Calculated properties

triclinic ClLuMoO4 (#2); HSE06 hybrid DFT; computed least direct gap: 4.39 eV; computed band gap with spin-orbit coupling: 4.10 eV
monoclinic BrCs6H5 (#12); r²SCAN+rVV10; formation energy: -0.6 eV per atom
orthorhombic Cu6HfSc (#25); r2SCAN meta-GGA; elastic constant (C11): 223 GPa; elastic constant (C12): 88.5 GPa; elastic constant (C13): 99.7 GPa; elastic constant (C22): 202 GPa; elastic constant (C23): 112 GPa; elastic constant (C33): 198 GPa
trigonal CdF6MgSn (#149); r2SCAN meta-GGA; hole mass (in the ab plane): 1.4 m_e; hole mass (along c): 1.4 m_e
monoclinic Ba3Co4O12Sr (#6); r²SCAN+U shifted to the HSE06 gap; refractive index at 589 nm (along b): 2.34; refractive index at 589 nm (perpendicular to the ab plane): 2.34; refractive index at 589 nm (along a): 2.71
tetragonal Al3Mn4V (#123); r2SCAN meta-GGA; plasma frequency: 4.27 eV; rms Fermi velocity: 4.70 ×10⁵ m/s; resistivity times mean free path: 14.6 ×10⁻¹⁶ Ω m²; lowest plasma frequency: 2.76 eV; highest plasma frequency: 4.86 eV; resistivity times mean free path along best axis: 11.7 ×10⁻¹⁶ Ω m²
monoclinic Br4CaGa2 (#12); r²SCAN+rVV10; mean Bader basin volume (Ca): 13.8 Å³; mean Bader basin volume (Ga): 23.0 Å³; mean Bader basin volume (Br): 36.6 Å³
SrAg2GaS4 (I-42m); r2SCAN meta-GGA; mean Bader basin volume (Ag): 20.4 Å³; mean Bader basin volume (Sr): 18.7 Å³; mean Bader basin volume (Ga): 11.9 Å³; mean Bader basin volume (S): 25.7 Å³
tetragonal MoPt8 (#139); r2SCAN meta-GGA; shear modulus: 85.4 GPa; Young's modulus: 232 GPa; Poisson ratio: 0.36; density: 20 g/cm³; hydrostatic bulk modulus: 276 GPa; universal anisotropy index: 0.27
hexagonal Au2InY (#194); r2SCAN meta-GGA; electrons per atom (filled shells, In 5p): 2.5; band centre from the Fermi level (filled shells, In 5p): -3.08 eV
orthorhombic Au4Hf (#62); HSE06 hybrid DFT; computed band gap: 0.0 eV
tetragonal Cu2ScZr2 (#127); r2SCAN meta-GGA (remark: metallic, and in good metals electrons carry most of the heat); bulk over shear modulus: 3.43; longitudinal sound speed: 4.90 km/s; transverse sound speed: 2.24 km/s; mean sound speed: 2.53 km/s; Debye temperature: 284 K; minimum lattice thermal conductivity: 0.74 W/(m K)